First-principles data

Os2TaGa [Fm-3m]; r2SCAN+rVV10, with independent particles; film's extinction coefficient k at 193 nm 2.93; film's refractive index n at 193 nm 1.85; thickness for an optical density of 3 at 193 nm 36 nm
HfGeBr3Cl3 [R3]; r2SCAN with the gap of HSE06, with independent particles; film's extinction coefficient k at 193 nm 1.22; film's refractive index n at 193 nm 1.76
CoFe2N3 [Imm2]; r2SCAN, with independent particles; film's extinction coefficient k at 193 nm 1.44; film's refractive index n at 193 nm 1.28
MoPd3Pt3 [P63/m]; r2SCAN, with independent particles; film's extinction coefficient k at 193 nm 1.93; film's refractive index n at 193 nm 1.05
4H-InN [P6_3mc]; r2SCAN, with independent particles; film's extinction coefficient k at 193 nm 1.12; film's refractive index n at 193 nm 2.14
Ni2CrWO8 [Pmmn]; r2SCAN with the gap of HSE06, with independent particles; film's extinction coefficient k at 193 nm 1.11; film's refractive index n at 193 nm 2.27
PrHg6 [P4/mmm]; r2SCAN, with independent particles; film's extinction coefficient k at 193 nm 1.38; film's refractive index n at 193 nm 0.81; thickness for an optical density of 3 at 193 nm 83 nm
Y3InRh4O12 [R3]; r2SCAN with the gap of HSE06, with independent particles; film's extinction coefficient k at 193 nm 1.23; film's refractive index n at 193 nm 2.25
CoMn5O4 [P4mm]; r2SCAN, with independent particles; film's extinction coefficient k at 193 nm 1.08; film's refractive index n at 193 nm 1.82
HgIn4Br5 [P4/m]; r2SCAN+rVV10, with independent particles; film's extinction coefficient k at 193 nm 1.90; film's refractive index n at 193 nm 1.30; thickness for an optical density of 3 at 193 nm 58 nm
AlTaO4 [I4_1md]; r2SCAN with the gap of HSE06, with independent particles; film's extinction coefficient k at 193 nm 0.99; film's refractive index n at 193 nm 2.66
Ca3Ga4Al7 [C2/m]; r2SCAN, with independent particles; film's extinction coefficient k at 193 nm 2.11; film's refractive index n at 193 nm 0.59
ThCu2Si2 [I4/mmm]; r2SCAN, with independent particles; film's extinction coefficient k at 193 nm 2.54; film's refractive index n at 193 nm 1.97; thickness for an optical density of 3 at 193 nm 41 nm